Computed values

r2SCAN+DMFT at 600 K with J = 0.1 eV, paramagnetic predicts that La4Mo6O19 in I23 (j: 0.1, double counting: following, bands: r2scan, kelvin: 600) has a DMFT bandgap Eg in the PM phase of 0.0 eV, a DFT+DMFT mass enhancement factor of 1.35, a γ per formula unit (DMFT) of 104.2 mJ/(mol K²), a largest PM-state long-lived site magnetic moment along one axis calculated with DMFT of 0.28 μ_B and a largest equal-time local moment along one axis in DMFT of 1.51 μ_B.

r²SCAN predicts that Cu₂NiS₂ in P4̄2₁m has a formation energy of -0.3 eV atom⁻¹.

r2SCAN+rVV10 predicts that Hf₂VN₄ in P6₃/mmc has a mean atomic volume of 12 Å^3/atom.

r²SCAN gives DyZr₃N₂ in C2/c a formation energy of -1.3 eV atom⁻¹.

r²SCAN predicts that Zr₃FeC in Cmcm has a formation energy of -0.4 eV atom⁻¹.

r2SCAN+rVV10 predicts that CsMn₂SbBr₂ in P1̄ has a mean atomic volume of 33 Å^3/atom.

r²SCAN predicts that W₄CrCo₆Si in R3̄m has a mean atomic volume of 12 Å^3/atom.

r2SCAN+rVV10 predicts that the (101̄1) surface of Hg₄Po₃Te in P3₁21 has an E_surf of 0.3 J m-2.

r²SCAN gives FeRuPt2 in I4/mmm a mean atomic volume of 14 Å^3/atom.

r²SCAN gives CoPd2TlH in Pmmm a D_calc of 12.03 g/cm³, an energy relative to the most stable decomposition products of 182 meV atom⁻¹, a cohesive energy Ec of 3.48 eV atom⁻¹ and a DOS(EF) of 0.23 per eV per atom.

r2SCAN+U predicts that CuNbO3 in R3c has a D_calc of 6.08 g/cm³ and an energy relative to the most stable decomposition products of 53 meV atom⁻¹.

r²SCAN gives MnFe₂Pd in Pmma a D_calc of 8.41 g/cm³, an energy relative to the most stable decomposition products of 105 meV atom⁻¹, a cohesive energy Ec of 4.33 eV atom⁻¹ and a DOS(EF) of 0.52 per eV per atom.

r2SCAN+rVV10 predicts that the (001) surface of Mn2PtTe in I4/mmm has an E_surf of 0.2 J m-2.

r2SCAN+rVV10 gives the (0001) surface of ZnIn₂Sb₂Te in P3m1 an E_surf of 0.2 J m-2.

r2SCAN+rVV10 predicts that GeSbSe4 in R-3m has a mean atomic volume of 27 Å^3/atom.

r2SCAN+U gives NiCoIr₂O₆ in I4₁/amd (remark: the magnetic order is undecided) a largest site-resolved magnetic moment of 2.50 μ_B, a net magnetization of 0.30 T, an absolute spin polarisation at the Fermi level of 96 % and an energy of the lowest non-ferromagnetic order relative to the ferromagnetic state of -29 meV per magnetic atom.